Calculated properties

Cs2KZrOF5 (I4mm, No. 107) by r²SCAN+rVV10 => calculated smallest direct gap 5.648 eV